Simulation summary

r2SCAN meta-GGA predicts that WSrBa₂O₆ (C2/m, no. 12) has a r2SCAN gap without the coupling of 3.32 eV.
r2SCAN meta-GGA gives ZnPd₂Mn (P4/mmm, no. 123) a nearest neighbours (Mn–Pd) of 2.68 Å and a nearest neighbours (Pd–Zn) of 2.68 Å.